Simulation summary

Compound	Symmetry	Case	Theory	a [angstrom]	c [angstrom]	Density [g/cm^3]	Mean nearest-neighbour distance [angstrom]	min. Ti–1NN distance [angstrom]	First-shell Ti bond distance (max.) [angstrom]
Sr₂ZrTiO₆	No. 123	under 6 GPa	PBEsol	3.992	7.917	5.402	2.113	1.890	1.996